Formula; Case; Method; Remark; Doped-to-undoped band velocity ratio at the Fermi surface, corrected for supercell band folding; Fraction of spectral weight remaining in the unfolded band at the Fermi surface (FS) [%]; Contribution of silicon orbitals to the band on the Fermi surface (FS) [%]; Replaced-atom character of the undoped band at the Fermi surface [%]
R3m InGaZnO₄ with 25% of the Zn atoms replaced by Si (3.1×10²¹ cm⁻³); crystal with Ga and Zn in separate layers, periodic array of neutral dopants, at the undoped r2SCAN lattice, no spin-orbit coupling; LAK on r2SCAN geometries; not checked against measurements; 0.91; 79; 1.5; 2.0